Computed values

formula, symmetry, case, theory, result, expt.
ZrHfSe4, P2/m, -, rVV10, highest zone-centre vibration of the computed cell 227.9 cm⁻¹, -
zinc-blende AlP, F-43m, +2% uniaxial strain along [110], DD-r2SCANH, calculated band gap 2.38 eV, "unstrained AlP (zinc blende, F-43m): band gap = 2.43 eV (298 K)"